{"formula": "monoclinic HfO2", "sg": "P21/c", "case": "substitutional Mg on the Hf site, charge 0, C1 symmetry", "xc": "PBEsol at r2SCAN's lattice", "interatomic distance d_Mg–O from the defect Mg, averaged over 4 adjacent O atoms [Å]": 2.071, "O–O bond length at the defect [Å]": 1.482}
{"formula": "ZnGaInO4", "sg": "P2/m", "case": "substitutional Mg on the Zn site, Ga and Zn ordered in rows, charge 0, Cs symmetry", "xc": "PBEsol at r2SCAN's lattice", "interatomic distance d_Mg–O from the defect Mg, averaged over 4 adjacent O atoms [Å]": 1.984}